## H in the core of the Σ13 (320)[001] STGB in FCC Cu, interstitial, 4.34 solute atoms/nm²
LAK + Landauer transport results
remark: the same calculation in r2SCAN missed its lab check on pure metals' clean boundaries; may not be converged
ΔRA relative to the clean boundary: 0.081 fΩ m²
Sharvin-corrected specific resistance: 0.202 fΩ m²
mean electron reflectivity: 19.0 %
Landauer conductance per unit area: 0.9419 ×10¹⁵ S/m²

## cubic yttrium sesquioxide, platinum-for-yttrium substitution, 24d Wyckoff site with 6 oxygen neighbors, average site–O distance 2.28 Å
G0W0@r²SCAN + r²SCAN relaxation energies results
remark: spin-orbit coupling matters here, and is left out; less sure for a partly filled d or f shell; the host's gap may be too narrow; not converged with the cell's size; not checked against measurements
(2+/1+) double donor level above the valence band: 1.17 eV

## freestanding HfO₂ membrane with (100) faces and 6 cation layers, derived from the centrosymmetric Pbcn polymorph, Miller indices referred to a 4.9 × 5.7 × 5.2 Å cell, 1 H₂O adsorbed per 30 Å² surface cell on each side
one-shot HSE06 on r²SCAN+rVV10 orbitals and geometries results
remark: this method missed its lab check; sensitive to the arrangement of H; the k-mesh can miss a band edge
bulk-referenced ionization potential (average of the two surfaces): 8.26 eV

## B interstitial inside the layer of free-standing monolayer 2H-MoTe₂
DFT-HSE06 results
remark: not checked against measurements
q = 0 formation energy w.r.t. α-B: 1.28 eV